- (101) face of alpha-cristobalite SiO2 carrying 4.9 hydroxyls per square nanometre as single silanols, N atom (in C4H13MoN2O; bonded to 2 C and Mo; one of 2 alike) of the adsorbed product of the step O-Mo(NMe2)3* + H2O → O-Mo(NMe2)2(OH)* + HNMe2 (earlier: Mo(NMe2)4 binds at O-H and loses NMe2 as HNMe2), coverage 0.61 per nm²: r2SCAN ΔSCF on r2SCAN+rVV10 geometries (remark: its lab check passed, but had no case like this; not fully relaxed in its magnetic state; the product may have lower forms) binding energy E_b of the nitrogen 1s level with respect to the vacuum level of the surface without adsorbates (calibrated to one measured line) 403.83 eV
- Al(Me-amd)(CH3)2 adsorbate on Al-terminated NiAl(100), Me-amd: N,N'-dimethylacetamidinate: r2SCAN+rVV10//rev-vdW-DF2 (remark: the same calculation in rev-vdW-DF2 missed its lab check; some starts fell apart, so it may be short-lived) adsorption energy E_ads (negative = bound) -3.34 eV, reaction energy to form it from solid aluminum and gaseous CH4, NH3 and H2 1.92 eV